Relaxed structures from a DFT study of Co(CH2CHCH2)(CO)3 adsorbed on Si-terminated CoSi2(111) precovered with 6.1 CH2CHCH2 per nm²

They can include metastable forms and reference structures, such as a clean host or a free molecule. Learned potentials proposed many of the starting structures, and made any amorphous part.

A slab (C33Co49H50O3Si96), relaxed in rev-vdW-DF2 with the first 72 atoms held:
231
Lattice="13.1029 0 0 -6.5515 11.3475 0 0 0 32.5" pbc="T T F"
Si 4.368 0 6
Si 10.919 0 6
Si 1.092 1.891 6
Si 7.643 1.891 6
Si -2.184 3.783 6
Si 4.368 3.783 6
Si 1.092 5.674 6
Si 7.643 5.674 6
Si -2.184 7.565 6
Si 4.368 7.565 6
Si -5.46 9.456 6
Si 1.092 9.456 6
Co 2.184 0 6.772
Co 8.735 0 6.772
Co -1.092 1.891 6.772
Co 5.46 1.891 6.772
Co 2.184 3.783 6.772
Co 8.735 3.783 6.772
Co -1.092 5.674 6.772
Co 5.459 5.674 6.772
Co -4.368 7.565 6.772
Co 2.184 7.565 6.772
Co -1.092 9.456 6.772
Co 5.459 9.456 6.772
Si 0 0 7.544
Si 6.551 0 7.544
Si 3.276 1.891 7.544
Si 9.827 1.891 7.544
Si 0 3.783 7.544
Si 6.551 3.783 7.544
Si -3.276 5.674 7.544
Si 3.276 5.674 7.544
Si 0 7.565 7.544
Si 6.551 7.565 7.544
Si -3.276 9.456 7.544
Si 3.276 9.456 7.544
Si 2.184 0 9.088
Si 8.735 0 9.088
Si -1.092 1.891 9.088
Si 5.46 1.891 9.088
Si 2.184 3.783 9.088
Si 8.735 3.783 9.088
Si -1.092 5.674 9.088
Si 5.459 5.674 9.088
Si -4.368 7.565 9.088
Si 2.184 7.565 9.088
Si -1.092 9.456 9.088
Si 5.459 9.456 9.088
Co 0 0 9.861
Co 6.551 0 9.861
Co 3.276 1.891 9.861
Co 9.827 1.891 9.861
Co 0 3.783 9.861
Co 6.551 3.783 9.861
Co -3.276 5.674 9.861
Co 3.276 5.674 9.861
Co 0 7.565 9.861
Co 6.551 7.565 9.861
Co -3.276 9.456 9.861
Co 3.276 9.456 9.861
Si 4.368 0 10.633
Si 10.919 0 10.633
Si 1.092 1.891 10.633
Si 7.643 1.891 10.633
Si -2.184 3.783 10.633
Si 4.368 3.783 10.633
Si 1.092 5.674 10.633
Si 7.643 5.674 10.633
Si -2.184 7.565 10.633
Si 4.368 7.565 10.633
Si -5.46 9.456 10.633
Si 1.092 9.456 10.633
Si 0.02 0.025 12.143
Si 3.267 1.857 12.142
Si 9.84 1.903 12.132
Si 0.008 3.755 12.135
Si 6.562 3.8 12.139
Si 9.819 5.678 12.137
Si 6.51 7.54 12.133
Si 0.015 7.597 12.147
Si 3.266 9.434 12.149
Si -3.257 9.495 12.149
Si 3.291 5.711 12.152
Si -0.008 11.339 12.152
Co 1.1 5.698 12.931
Co -5.458 9.47 12.886
Co 10.935 0.022 13.002
Co 7.668 1.917 13.001
Co -2.159 3.806 13.015
Co 4.383 3.806 12.97
Co 7.621 5.702 13.045
Co -2.167 7.602 13.002
Co 4.354 0.021 13.094
Co 1.126 1.875 13.076
Co 4.363 7.57 13.107
Co 1.106 9.461 13.08
Si 8.743 0.013 13.529
Si 5.479 1.907 13.516
Si 2.188 3.806 13.478
Si 8.749 3.805 13.535
Si -1.077 5.69 13.51
Si -4.372 7.602 13.464
Si 5.488 9.468 13.494
Si -1.079 1.896 13.555
Si -1.092 9.468 13.603
Si 5.432 5.653 13.653
Si 2.158 7.53 13.67
Si -4.402 11.268 13.716
Si 4.004 3.133 15.225
Si 0.729 5.089 15.218
Si -2.612 6.855 15.208
Si 7.373 8.981 15.193
Si 3.967 10.645 15.224
Si 7.304 1.208 15.265
Si 10.555 3.071 15.306
Si 7.245 5.009 15.308
Si 0.715 1.207 15.383
Si 3.982 6.904 15.389
Si 0.675 8.776 15.382
Si -2.572 10.708 15.427
Co 1.776 3.123 15.546
Co 8.29 6.929 15.521
Co 11.609 1.143 15.622
Co 5.098 1.238 15.61
Co 8.369 3.112 15.608
Co -1.477 4.97 15.608
Co 5.15 8.774 15.589
Co 1.796 10.643 15.622
Co -1.548 8.742 15.684
Co 5.029 4.973 15.941
Co 1.798 6.928 15.97
Co -4.698 10.765 16.12
Si 6.232 3.045 16.566
Si -0.377 3.12 16.582
Si 2.807 4.904 16.607
Si 9.453 5.002 16.61
Si -0.511 6.849 16.613
Si 6.238 6.987 16.593
Si -3.69 8.668 16.629
Si 6.077 10.631 16.648
Si -0.373 10.684 16.632
Si 9.432 1.183 16.663
Si 2.939 1.401 16.707
Si 3.02 8.851 16.654
C 5.399 4.936 18.041
C 1.583 6.631 18.051
C -4.921 10.363 18.161
H 3.957 2.813 18.343
C 6.322 3.764 18.331
C 2.106 5.237 18.34
H 8.357 6.215 18.315
H 11.774 2.002 18.436
C 9.341 5.732 18.414
C 5.853 6.353 18.358
H -3.033 6.563 18.364
C 0.136 6.94 18.393
C -4.355 8.968 18.392
H 3.563 10.354 18.416
C 3.457 1.851 18.538
C -0.487 2.718 18.459
H 7.359 4.069 18.517
H 1.289 4.523 18.501
H 4.433 4.737 18.51
H 2.266 7.349 18.492
C 3.108 9.354 18.524
C 6.696 10.538 18.45
C -0.269 10.953 18.545
H 6.213 0.707 18.634
C 9.208 1.686 18.557
H 8.134 1.942 18.552
H 9.75 2.645 18.616
H 7.953 8.237 18.603
H 0.392 2.124 18.744
H 4.983 6.929 18.703
H 0.007 7.979 18.731
H -4.327 11.118 18.679
H 4.248 1.133 18.787
H 2.049 9.511 18.778
H 0.735 10.681 18.893
H -0.071 0.121 18.992
H 6.276 9.7 19.024
H -1.54 4.513 19.111
H -0.313 6.266 19.135
H 6.623 6.416 19.145
H -2.337 10.416 19.053
H 5.982 3.139 19.171
H 2.755 5.213 19.233
H -3.621 8.902 19.207
C -0.799 3.783 19.444
C -1.303 10.298 19.386
C 2.543 2.028 19.699
H 1.962 2.952 19.708
C 3.778 8.664 19.661
H 4.869 8.696 19.676
C 9.499 0.842 19.751
C 9.399 5.142 19.788
H 8.813 0.009 19.922
H 8.908 4.18 19.976
C -1.067 9.594 20.499
H 11.168 1.859 20.616
C 10.463 1.029 20.662
C 2.429 1.2 20.746
H 7.132 1.791 20.741
C -0.328 3.894 20.691
H -2.668 6.762 20.682
C 3.159 8.08 20.697
H 3.013 0.279 20.825
C -3.165 5.797 20.823
H 2.069 8.021 20.761
H -0.054 9.453 20.885
H 0.393 3.193 21.115
H -1.879 9.142 21.073
H 4.915 2.95 21.201
H -0.678 4.693 21.348
H 10.558 0.346 21.51
H 3.728 7.626 21.511
H 1.749 1.418 21.571
C 6.598 1.655 21.683
H 9.917 5.393 21.834
O 6.436 5.691 21.873
C 5.38 2.32 21.96
C 6.702 4.662 22.327
H 8.21 0.583 22.663
H 4.686 1.901 22.69
C 7.207 0.996 22.777
Co 7.014 3.078 23.035
C 8.759 3.219 23.246
O 9.898 3.291 23.419
H 6.586 0.53 23.543
C 6.289 3.094 24.68
O 5.848 3.152 25.743

A slab (C33Co49H50O3Si96), relaxed in rev-vdW-DF2 with the first 72 atoms held:
231
Lattice="13.1029 0 0 -6.5515 11.3475 0 0 0 32.5" pbc="T T F"
Si 4.368 0 6
Si 10.919 0 6
Si 1.092 1.891 6
Si 7.643 1.891 6
Si -2.184 3.783 6
Si 4.368 3.783 6
Si 1.092 5.674 6
Si 7.643 5.674 6
Si -2.184 7.565 6
Si 4.368 7.565 6
Si -5.46 9.456 6
Si 1.092 9.456 6
Co 2.184 0 6.772
Co 8.735 0 6.772
Co -1.092 1.891 6.772
Co 5.46 1.891 6.772
Co 2.184 3.783 6.772
Co 8.735 3.783 6.772
Co -1.092 5.674 6.772
Co 5.459 5.674 6.772
Co -4.368 7.565 6.772
Co 2.184 7.565 6.772
Co -1.092 9.456 6.772
Co 5.459 9.456 6.772
Si 0 0 7.544
Si 6.551 0 7.544
Si 3.276 1.891 7.544
Si 9.827 1.891 7.544
Si 0 3.783 7.544
Si 6.551 3.783 7.544
Si -3.276 5.674 7.544
Si 3.276 5.674 7.544
Si 0 7.565 7.544
Si 6.551 7.565 7.544
Si -3.276 9.456 7.544
Si 3.276 9.456 7.544
Si 2.184 0 9.088
Si 8.735 0 9.088
Si -1.092 1.891 9.088
Si 5.46 1.891 9.088
Si 2.184 3.783 9.088
Si 8.735 3.783 9.088
Si -1.092 5.674 9.088
Si 5.459 5.674 9.088
Si -4.368 7.565 9.088
Si 2.184 7.565 9.088
Si -1.092 9.456 9.088
Si 5.459 9.456 9.088
Co 0 0 9.861
Co 6.551 0 9.861
Co 3.276 1.891 9.861
Co 9.827 1.891 9.861
Co 0 3.783 9.861
Co 6.551 3.783 9.861
Co -3.276 5.674 9.861
Co 3.276 5.674 9.861
Co 0 7.565 9.861
Co 6.551 7.565 9.861
Co -3.276 9.456 9.861
Co 3.276 9.456 9.861
Si 4.368 0 10.633
Si 10.919 0 10.633
Si 1.092 1.891 10.633
Si 7.643 1.891 10.633
Si -2.184 3.783 10.633
Si 4.368 3.783 10.633
Si 1.092 5.674 10.633
Si 7.643 5.674 10.633
Si -2.184 7.565 10.633
Si 4.368 7.565 10.633
Si -5.46 9.456 10.633
Si 1.092 9.456 10.633
Si 0.034 0.032 12.149
Si 3.265 1.879 12.149
Si 9.839 1.927 12.146
Si -0.009 3.746 12.146
Si 9.815 5.653 12.142
Si 6.527 7.528 12.143
Si 0.027 7.595 12.145
Si 3.263 9.438 12.143
Si -3.262 9.495 12.145
Si -0.021 11.317 12.144
Si 6.571 3.811 12.151
Si 3.287 5.712 12.151
Co 7.648 1.9 12.907
Co 1.098 5.683 12.902
Co -5.452 9.462 12.893
Co 10.947 0.044 12.982
Co 4.385 3.828 13.003
Co -2.161 7.605 12.984
Co 4.35 0.025 13.083
Co 1.127 1.888 13.102
Co -2.194 3.801 13.072
Co 7.664 5.666 13.08
Co 4.349 7.587 13.083
Co 1.116 9.457 13.079
Si 8.738 0.031 13.49
Si 5.481 1.911 13.499
Si 2.18 3.82 13.523
Si -1.061 5.689 13.477
Si -4.37 7.593 13.475
Si 5.49 9.476 13.475
Si -1.075 1.909 13.586
Si 5.468 5.693 13.602
Si -1.085 9.475 13.581
Si 8.706 3.722 13.689
Si 2.139 7.505 13.707
Si -4.405 11.274 13.712
Si 7.337 1.365 15.235
Si 3.98 3.116 15.216
Si 0.805 5.194 15.243
Si -2.591 6.863 15.163
Si 7.353 8.942 15.221
Si 3.974 10.676 15.175
Si 0.757 1.243 15.415
Si 10.562 3.116 15.377
Si 7.275 5.002 15.404
Si 3.971 6.939 15.388
Si 0.691 8.838 15.386
Si -2.545 10.698 15.396
Co 5.117 1.234 15.592
Co 1.786 3.193 15.643
Co -1.426 4.997 15.557
Co 8.319 6.923 15.552
Co -1.52 8.729 15.642
Co 5.132 8.806 15.56
Co 1.779 10.729 15.585
Co 11.631 1.172 15.657
Co 5.041 4.989 15.692
Co 8.422 3.177 16.043
Co 1.819 7.059 16.089
Co -4.672 10.754 16.082
Si 9.482 1.135 16.613
Si -0.343 3.149 16.635
Si 6.1 3.105 16.607
Si -0.502 6.86 16.609
Si 6.191 6.945 16.596
Si -3.658 8.678 16.593
Si 6.098 10.64 16.613
Si 2.983 1.401 16.704
Si 2.888 4.976 16.662
Si 9.569 5.136 16.677
Si 3.035 8.962 16.701
Si -0.36 10.74 16.656
C 8.232 2.776 18.096
C 1.51 6.831 18.128
C -4.868 10.32 18.126
C 9.027 1.52 18.42
C 6.743 2.717 18.355
C 2.432 5.663 18.411
C 0.028 6.642 18.414
H -3.061 6.768 18.433
C -4.195 8.982 18.392
C 6.751 10.535 18.401
H 3.712 10.566 18.434
C -0.78 3.117 18.515
H 4.282 3.558 18.487
C 9.579 5.77 18.52
C 5.875 7.08 18.49
H 4.825 7.419 18.465
C 3.133 9.631 18.536
H -1.709 9.998 18.487
C -0.631 10.232 18.533
C 3.199 1.621 18.607
H 6.408 1.7 18.585
H 11.477 2.418 18.565
H 8.654 3.662 18.563
H 1.843 7.752 18.604
H -0.115 9.26 18.58
H -4.284 11.081 18.625
H -1.218 4.118 18.667
H 8.496 5.946 18.666
H 8.245 8.185 18.743
H 2.087 9.956 18.687
H -0.213 5.647 18.804
H 0.046 0.169 18.876
H 8.41 0.733 18.873
H 3.85 0.778 18.906
H 3.362 5.988 18.901
H 6.435 7.916 18.924
H 5.39 5.021 19.003
H 6.269 9.774 19.028
H 2.22 1.446 19.081
H 9.882 1.703 19.087
H 1.973 4.901 19.052
H -0.378 7.386 19.114
H -3.358 9.075 19.104
C 3.755 2.89 19.175
H 6.433 3.372 19.175
C 5.968 5.88 19.351
C 0.161 2.844 19.631
H 1.107 3.391 19.64
C 10.104 5.123 19.765
C 3.586 8.928 19.781
C -0.363 10.987 19.79
H 5.622 0.562 19.957
H 9.849 4.074 19.956
H 3.218 7.913 19.968
C 3.642 3.243 20.458
C 6.659 5.78 20.493
H -2.026 6.82 20.602
H 4.728 10.508 20.631
H 12.074 1.456 20.722
C -0.094 2.021 20.656
C -2.31 5.77 20.713
C 4.343 9.489 20.73
H 1.024 9.648 20.704
H 4.065 4.177 20.835
C 0.449 10.575 20.773
H 7.248 6.614 20.882
H 6.666 4.858 21.079
H -4.074 8.393 21.05
H 3.128 2.608 21.183
H -4.915 10.755 21.245
H 0.616 1.895 21.477
H -1.983 5.267 21.625
H 4.602 8.947 21.642
H 0.563 11.153 21.691
C -4.577 8.735 21.955
C -5.031 10.063 22.082
O 4.448 0.781 22.551
H -5.821 10.31 22.794
C -2.585 11.112 22.814
H 8.971 6.944 23.1
C 8.511 7.933 23.127
O -0.897 7.989 23.162
C -1.863 8.62 23.199
Co -3.337 9.598 23.283
H 7.707 8.053 23.854
C -3.833 9.937 24.97
O -4.091 10.135 26.076

A slab (C33Co49H50O3Si96), relaxed in rev-vdW-DF2 with the first 72 atoms held:
231
Lattice="13.1029 0 0 -6.5515 11.3475 0 0 0 32.5" pbc="T T F"
Si 4.368 0 6
Si 10.919 0 6
Si 1.092 1.891 6
Si 7.643 1.891 6
Si -2.184 3.783 6
Si 4.368 3.783 6
Si 1.092 5.674 6
Si 7.643 5.674 6
Si -2.184 7.565 6
Si 4.368 7.565 6
Si -5.46 9.456 6
Si 1.092 9.456 6
Co 2.184 0 6.772
Co 8.735 0 6.772
Co -1.092 1.891 6.772
Co 5.46 1.891 6.772
Co 2.184 3.783 6.772
Co 8.735 3.783 6.772
Co -1.092 5.674 6.772
Co 5.459 5.674 6.772
Co -4.368 7.565 6.772
Co 2.184 7.565 6.772
Co -1.092 9.456 6.772
Co 5.459 9.456 6.772
Si 0 0 7.544
Si 6.551 0 7.544
Si 3.276 1.891 7.544
Si 9.827 1.891 7.544
Si 0 3.783 7.544
Si 6.551 3.783 7.544
Si -3.276 5.674 7.544
Si 3.276 5.674 7.544
Si 0 7.565 7.544
Si 6.551 7.565 7.544
Si -3.276 9.456 7.544
Si 3.276 9.456 7.544
Si 2.184 0 9.088
Si 8.735 0 9.088
Si -1.092 1.891 9.088
Si 5.46 1.891 9.088
Si 2.184 3.783 9.088
Si 8.735 3.783 9.088
Si -1.092 5.674 9.088
Si 5.459 5.674 9.088
Si -4.368 7.565 9.088
Si 2.184 7.565 9.088
Si -1.092 9.456 9.088
Si 5.459 9.456 9.088
Co 0 0 9.861
Co 6.551 0 9.861
Co 3.276 1.891 9.861
Co 9.827 1.891 9.861
Co 0 3.783 9.861
Co 6.551 3.783 9.861
Co -3.276 5.674 9.861
Co 3.276 5.674 9.861
Co 0 7.565 9.861
Co 6.551 7.565 9.861
Co -3.276 9.456 9.861
Co 3.276 9.456 9.861
Si 4.368 0 10.633
Si 10.919 0 10.633
Si 1.092 1.891 10.633
Si 7.643 1.891 10.633
Si -2.184 3.783 10.633
Si 4.368 3.783 10.633
Si 1.092 5.674 10.633
Si 7.643 5.674 10.633
Si -2.184 7.565 10.633
Si 4.368 7.565 10.633
Si -5.46 9.456 10.633
Si 1.092 9.456 10.633
Si 0.03 0.029 12.147
Si 3.268 1.875 12.149
Si 9.839 1.924 12.143
Si -0.013 3.746 12.143
Si 6.572 3.809 12.149
Si 9.814 5.656 12.143
Si 6.53 7.531 12.143
Si 0.023 7.593 12.146
Si 3.262 9.436 12.143
Si -3.262 9.495 12.147
Si -0.022 11.318 12.145
Si 3.289 5.709 12.151
Co 7.649 1.901 12.908
Co 1.098 5.681 12.898
Co -5.452 9.464 12.897
Co 10.942 0.039 12.984
Co 4.389 3.821 13.003
Co -2.166 7.605 12.991
Co 4.355 0.024 13.086
Co 1.123 1.886 13.091
Co -2.194 3.802 13.067
Co 7.665 5.67 13.081
Co 4.35 7.587 13.083
Co 1.114 9.45 13.08
Si 8.734 0.028 13.485
Si 5.486 1.908 13.514
Si 2.182 3.815 13.505
Si -1.065 5.69 13.478
Si -4.373 7.597 13.487
Si 5.491 9.474 13.482
Si -1.077 1.906 13.579
Si 5.468 5.692 13.594
Si -1.084 9.471 13.587
Si 8.707 3.725 13.681
Si 2.142 7.5 13.706
Si -4.403 11.278 13.711
Si 7.344 1.367 15.237
Si 3.967 3.111 15.208
Si 0.793 5.182 15.232
Si -2.596 6.866 15.18
Si 7.361 8.965 15.235
Si 3.962 10.657 15.174
Si 0.735 1.245 15.404
Si 10.568 3.114 15.365
Si 7.28 5.003 15.39
Si 3.986 6.931 15.386
Si 0.695 8.81 15.394
Si -2.536 10.703 15.389
Co 5.133 1.238 15.626
Co 11.608 1.16 15.641
Co 1.761 3.184 15.607
Co -1.432 4.997 15.559
Co 8.309 6.939 15.573
Co 5.137 8.802 15.572
Co 1.765 10.71 15.569
Co 5.051 4.973 15.673
Co -1.527 8.731 15.652
Co 8.436 3.184 16.035
Co 1.835 7.02 16.084
Co -4.661 10.792 16.085
Si 9.466 1.125 16.591
Si 6.101 3.101 16.632
Si 2.902 4.956 16.617
Si -0.483 6.864 16.601
Si 6.188 6.92 16.616
Si -3.664 8.702 16.62
Si 6.096 10.65 16.616
Si 3.015 1.388 16.708
Si -0.368 3.143 16.655
Si 9.538 5.15 16.683
Si 3.027 8.937 16.695
Si -0.358 10.717 16.661
C 8.31 2.807 18.082
C 1.561 6.692 18.128
C -4.834 10.477 18.131
C 8.904 1.444 18.376
H 3.315 3.099 18.414
C 6.849 3.079 18.391
C 2.466 5.497 18.405
C 0.068 6.542 18.394
C -4.227 9.106 18.403
H 3.597 10.581 18.408
C 6.786 10.698 18.401
C 2.996 2.05 18.53
H 11.681 1.973 18.537
C -0.903 2.945 18.532
H 8.967 3.555 18.521
C 9.71 5.824 18.532
H -2.433 6.366 18.524
H 8.929 6.595 18.484
H 4.71 7.099 18.508
C 5.806 7.186 18.49
C 3.082 9.61 18.518
C -0.748 10.295 18.532
H -1.828 10.532 18.535
H -1.699 3.708 18.603
H 1.915 7.597 18.622
H 6.002 8.265 18.602
H -0.673 9.197 18.573
H -4.242 11.239 18.634
H 8.16 0.69 18.658
H 1.909 2.095 18.736
H -0.224 5.522 18.676
H 8.129 8.377 18.743
H 2.017 9.865 18.674
H 0.074 0.377 18.766
H 6.708 4.085 18.818
H 3.388 5.79 18.924
H 1.991 4.7 18.992
H 6.374 2.354 19.065
H -3.407 9.13 19.136
H 6.338 10.011 19.136
H 9.679 1.474 19.159
H -0.31 7.234 19.162
C 3.687 1.502 19.736
C -0.046 3.052 19.744
C 6.396 6.476 19.651
C -0.115 10.892 19.739
C 9.555 5.084 19.822
H 7.481 6.54 19.765
C 3.578 8.963 19.772
H 3.637 0.426 19.939
H 6.319 0.621 19.875
H 0.557 3.958 19.856
H 8.556 4.699 20.047
H 3.28 7.929 19.977
H 4.402 3.353 20.486
C 4.317 2.273 20.631
H -1.59 5.313 20.631
H 4.63 5.752 20.603
C 5.72 5.837 20.614
H 0.647 9.117 20.637
H 4.593 10.639 20.593
H -0.613 1.254 20.738
C -0.014 2.169 20.75
C 4.288 9.596 20.713
C 0.521 10.202 20.694
C -2.603 4.927 20.758
O -1.963 8.035 21.037
H -4.8 10.957 21.01
H 7.791 8.48 21.11
H 4.781 1.854 21.525
H 6.238 5.376 21.458
H 0.609 2.338 21.629
H 4.581 9.097 21.637
H 0.947 10.698 21.568
H 10.287 4.407 21.693
C -2.587 8.673 21.769
C 7.761 9.082 22.018
C -5.071 10.472 21.95
H 7.122 8.69 22.811
Co -3.522 9.629 22.916
H 1.935 0.836 23.205
C -4.957 11.147 23.187
C -2.241 10.781 23.271
O 5.141 0.191 23.535
H -5.565 10.836 24.038
C -3.737 8.66 24.416
O -3.82 8.01 25.364
